DFT results

formula & symmetry & theory & remark & result \\
\hline
VMoWS4 & Cm & DFT-PBEsol & not the ground state & density of states within about 0.4 eV of the Fermi level 0.581 states/eV per atom; spin polarisation near the Fermi level -5.85 %; shear modulus (Hill average) 79.16 GPa; Young's modulus (Hill average) 187.3 GPa; highest zone-centre vibration of the computed cell 413.8 cm⁻¹; largest spin moment on one atom 1.162 μB \\
Ti6NbMoC4 & R3m, rhombohedral & HSE03+SOC & - & density of states within about 0.4 eV of the Fermi level 0.549 states/eV per atom \\
SnSi4C & Cm, monoclinic & DFT-r2SCAN & - & density of states within about 0.4 eV of the Fermi level 0.182 states/eV per atom; highest zone-centre vibration of the computed cell 722.2 cm⁻¹ \\
hcp In & P63/mmc, hexagonal & DFT-r2SCAN & - & density of states within about 0.4 eV of the Fermi level 0.455 states/eV per atom; highest zone-centre vibration of the computed cell 110.6 cm⁻¹ \\
Nb5MoCN5 & P3m1, trigonal & DFT-r2SCAN & - & density of states within about 0.4 eV of the Fermi level 0.244 states/eV per atom \\
FeTaSe3 & P21/m & rev-vdW-DF2 & not the ground state & density of states within about 0.4 eV of the Fermi level 0.630 states/eV per atom; spin polarisation near the Fermi level -29.13 %; largest spin moment on one atom 2.357 μB \\
NbF4 & I4/mmm, tetragonal & MS0 & - & density of states within about 0.4 eV of the Fermi level 0.337 states/eV per atom \\
TaRh2Al3 & P4/mmm & mBEEF & - & density of states within about 0.4 eV of the Fermi level 0.327 states/eV per atom \\